| compound | functional | density [g/cm³] | energy above competing phases [meV/atom] | cohesive energy [eV/atom] | states at Fermi level [per eV per atom] | expt. |
|---|---|---|---|---|---|---|
| alpha-SrSi2 | r2SCAN | 3.41 | -31 | 4.13 | 0.11 | density = 3.35 g/cm³ (cubic) |